Calculated properties

[r2SCAN+rVV10] Mg₂Cs₂Te₂Se (space group C2/m): mean Bader charge (Cs) = 0.77 e, mean Bader charge (Mg) = 1.62 e, mean Bader charge (Te) = -1.60 e, mean Bader charge (Se) = -1.59 e
[DFT (r2SCAN)] AlNiMnTi (space group F-43m): mean Bader charge (Ti) = 1.32 e, mean Bader charge (Mn) = -1.15 e, mean Bader charge (Ni) = -1.73 e, mean Bader charge (Al) = 1.57 e